- a-Si3N4 surface (4.3 NH2 nm⁻², 4.3 NH nm⁻²), band of the Hf-Cl stretch of Cl bonded to Hf (mixed with the Hf-N stretch of NH2 bonded to Hf and Si; one mode per cell) at the reacting site after the step N-H* + HfCl4 → N-HfCl3* + HCl, 1.2 nm² cell: r2SCAN+rVV10 (remark: one small patch, and a learned potential made the glass; the product may have lower forms; less sure, as it couples to atoms that were held) contribution of the assigned motion to the band 48 %